Calculations on AlNbZrC (P$\bar{3}$m1) with hybrid DFT (HSE06) (remark: doubtful: it includes the strain energy of another functional's geometry) yield a formation energy from the elements of -0.71 eV per atom.